Simulation summary

LuCdIn2 (space group P4/mmm, tetragonal) by DFT-PBEsol → bulk resistivity at room temperature 10 μΩ cm
Ni6SiSb (space group P4/mmm, tetragonal) by DFT-r2SCAN → bulk resistivity at room temperature 22 μΩ cm
ThSbTe (space group I4/mmm, tetragonal) by DFT-r2SCAN → bulk resistivity at room temperature 42 μΩ cm
RbBe2Sb2 (space group I4/mmm, tetragonal) by DFT-PBEsol → bulk resistivity at room temperature 34 μΩ cm
LiCaAuSn (space group F-43m, cubic) by DFT-PBEsol → bulk resistivity at room temperature 49 μΩ cm
TiGa2 (space group Cmmm, orthorhombic) by DFT-r2SCAN → bulk resistivity at room temperature 21 μΩ cm
LiCa2Ga (space group Fm-3m) by DFT-PBEsol → bulk resistivity at room temperature 70 μΩ cm
Sc3Ti2N5 (space group I4/mmm, tetragonal) by DFT-r2SCAN → bulk resistivity at room temperature 52 μΩ cm
LiRhAl2 (space group Fm-3m, cubic) by DFT-r2SCAN → bulk resistivity at room temperature 9 μΩ cm
Ta4N5 (space group I4/m, tetragonal) by DFT-r2SCAN → bulk resistivity at room temperature 78 μΩ cm
Pd4CuInSi (space group P4/mmm, tetragonal) by DFT-PBEsol → bulk resistivity at room temperature 8 μΩ cm
YPt2Be2C (space group I4/mmm) by DFT-PBEsol → bulk resistivity at room temperature 10 μΩ cm
CaYNiH5 (space group I4mm, tetragonal) by DFT-r2SCAN → bulk resistivity at room temperature 18 μΩ cm
ScNbOs2 (space group Fm-3m, cubic) by DFT-PBEsol → bulk resistivity at room temperature 5 μΩ cm
SrPd3Zn2 (space group P6/mmm) by DFT-PBEsol → bulk resistivity at room temperature 7 μΩ cm
AuPbBi (space group P4/nmm, tetragonal) by DFT-r2SCAN → bulk resistivity at room temperature 22 μΩ cm
antiperovskite Lu3InN by DFT-PBEsol → bulk resistivity at room temperature 21 μΩ cm
SrCu2SiAs (space group I4mm) by DFT-r2SCAN → bulk resistivity at room temperature 18 μΩ cm
SrNiN (space group P4/mmm, tetragonal) by DFT-PBEsol → bulk resistivity at room temperature 4 μΩ cm
BaRu2P2 (space group I4/mmm) by DFT-PBEsol → bulk resistivity at room temperature 20 μΩ cm
CaPdCd2 (space group Cmcm, orthorhombic) by DFT-PBEsol → bulk resistivity at room temperature 14 μΩ cm
MoTc2Al (space group Fm-3m, cubic) by DFT-r2SCAN → bulk resistivity at room temperature 18 μΩ cm
YIr2Ge2 (space group I4/mmm, tetragonal) by DFT-PBEsol → bulk resistivity at room temperature 26 μΩ cm
LaMgSiB3 (space group I4/mmm) by DFT-r2SCAN → bulk resistivity at room temperature 14 μΩ cm